Simulation summary

crystal, space group, method, result
tetragonal GeYZr, "P4/nmm, No. 129", PET-OMat-S (machine-learned potential), elastic stiffness constant C44 45.31 GPa; Poisson's ratio from the Hill-averaged bulk and shear moduli 0.289; isotropic aggregate V_P 4.552 km/s; shear sound speed (polycrystalline) 2.480 km/s; Debye temperature Θ_D from the average sound velocity 288.8 K
tetragonal Ge2PtSiSr, "I4mm, No. 107", SevenNet-0 (machine-learned potential), elastic stiffness constant C44 18.51 GPa; Poisson's ratio from the Hill-averaged bulk and shear moduli 0.409; isotropic aggregate V_P 3.858 km/s; shear sound speed (polycrystalline) 1.512 km/s; Debye temperature Θ_D from the average sound velocity 186.9 K
hexagonal Al3Mg2Rh, "P63/mmc, No. 194", PET-OMat-S (machine-learned potential), elastic stiffness constant C44 46.57 GPa; Poisson's ratio from the Hill-averaged bulk and shear moduli 0.299; isotropic aggregate V_P 6.312 km/s; shear sound speed (polycrystalline) 3.380 km/s; Debye temperature Θ_D from the average sound velocity 437.5 K
trigonal Ca2Se3Sr, "P-3m1, No. 164", PET-OMat-S+D3(BJ) (machine-learned potential), elastic stiffness constant C44 41.45 GPa; Poisson's ratio from the Hill-averaged bulk and shear moduli 0.230; isotropic aggregate V_P 4.719 km/s; shear sound speed (polycrystalline) 2.794 km/s; Debye temperature Θ_D from the average sound velocity 307.5 K
tetragonal Cl2Cs2F4Pt, "I4/mmm, No. 139", PET-MAD-S 1.6+D3(BJ) (machine-learned potential), elastic stiffness constant C44 7.54 GPa; Poisson's ratio from the Hill-averaged bulk and shear moduli 0.265; isotropic aggregate V_P 2.573 km/s; shear sound speed (polycrystalline) 1.455 km/s; Debye temperature Θ_D from the average sound velocity 171.6 K
SrMgNBr, R-3m, PET-MAD-S 1.6+D3(BJ) (machine-learned potential), elastic stiffness constant C44 32.94 GPa; Poisson's ratio from the Hill-averaged bulk and shear moduli 0.241; isotropic aggregate V_P 5.090 km/s; shear sound speed (polycrystalline) 2.974 km/s; Debye temperature Θ_D from the average sound velocity 366.3 K
tetragonal Au2PdSn, "I-4m2, No. 119", MACE-MPA-0 (machine-learned potential), elastic stiffness constant C44 18.23 GPa; Poisson's ratio from the Hill-averaged bulk and shear moduli 0.438; isotropic aggregate V_P 3.032 km/s; shear sound speed (polycrystalline) 1.007 km/s; Debye temperature Θ_D from the average sound velocity 129.1 K
Nb5MoCN5, P3m1, PET-OMat-S (machine-learned potential), elastic stiffness constant C44 172.2 GPa; Poisson's ratio from the Hill-averaged bulk and shear moduli 0.248; isotropic aggregate V_P 8.337 km/s; shear sound speed (polycrystalline) 4.823 km/s; Debye temperature Θ_D from the average sound velocity 715.5 K
tetragonal CaCu2Zr, "P4/mmm, No. 123", SevenNet-l3i5 (machine-learned potential), elastic stiffness constant C44 31.32 GPa; Poisson's ratio from the Hill-averaged bulk and shear moduli 0.338; isotropic aggregate V_P 4.582 km/s; shear sound speed (polycrystalline) 2.267 km/s; Debye temperature Θ_D from the average sound velocity 280.3 K
tetragonal SSeTe2Zn4, "I-42m, No. 121", Stillinger-Weber (force field), elastic stiffness constant C44 37.48 GPa; max. Γ phonon freq. (computed cell) 409.6 1/cm; Poisson's ratio from the Hill-averaged bulk and shear moduli 0.324; isotropic aggregate V_P 4.909 km/s; shear sound speed (polycrystalline) 2.507 km/s; Debye temperature Θ_D from the average sound velocity 286.3 K
trigonal N5Ta3TiV, "P3m1, No. 156", MACE-MPA-0 (machine-learned potential), elastic stiffness constant C44 52.71 GPa; Poisson's ratio from the Hill-averaged bulk and shear moduli 0.329; isotropic aggregate V_P 6.329 km/s; shear sound speed (polycrystalline) 3.194 km/s; Debye temperature Θ_D from the average sound velocity 489.8 K
rhombohedral BaFGe, "R-3m, No. 166", SevenNet-0 (machine-learned potential), elastic stiffness constant C44 16.38 GPa; Poisson's ratio from the Hill-averaged bulk and shear moduli 0.360; isotropic aggregate V_P 3.858 km/s; shear sound speed (polycrystalline) 1.804 km/s; Debye temperature Θ_D from the average sound velocity 205.6 K